Simulation summary

[rev-vdW-DF2] F substituting for one Mo atom 2.3 Å beneath the stepped Mo(321) surface, F displaced from the lattice site after relaxation (remark: this method missed its lab check on pure metals): substitution energy (F taken from gaseous HF minus ½ H2, Mo returned to solid Mo) = 3.40 eV, segregation energy (from the like site 4.0 Å deep, negative if this site is favored) = -0.27 eV
[PBEsol] Ni2NbAl (Fm-3m) (remark: not checked against measurements; the phonons aren't converged; the lattice has imaginary phonons at 295 K in one or more functionals): product ρλ of resistivity and mean free path (constant mean free path) = 12.6 ×10⁻¹⁶ Ω m²
[rev-vdW-DF2//r2SCAN+rVV10] neopentane adsorbed on α-cristobalite SiO2(101) with 4.9 single silanols per nm², non-dissociative adsorption, θ = 0.61 nm⁻² (remark: the same calculation in r2SCAN+rVV10 missed its lab check): adsorption energy (negative if bound) = -0.29 eV
[LC-ωPBE-D3(BJ)/SMD//B3LYP-D4] aqueous reaction in which the HO2⁻ anion oxidizes the germanium–silicon bond of the SiGe model cluster Ge(GeH3)2(OH)-SiH3, explicit solvation by 3 extra waters, 1 molar etchant, oxidation in more than one elementary step (remark: this method missed its lab check): Gibbs energy of the reactant complex relative to the separated reactants (25 °C) = 7.9 kJ/mol, Gibbs energy of the first transition state relative to the separated reactants (Si-O forms, 25 °C) = 29.8 kJ/mol, Gibbs energy of the first intermediate relative to the separated reactants (with the bond whole, 25 °C) = 13.1 kJ/mol, Gibbs energy of the second intermediate relative to the separated reactants (with the bond broken and nothing in its place, 25 °C) = 25.4 kJ/mol, Gibbs energy of the third transition state relative to the separated reactants (Ge-O forms and O-O breaks, 25 °C) = 54.1 kJ/mol, Gibbs energy of the product complex relative to the separated reactants (25 °C) = -437.0 kJ/mol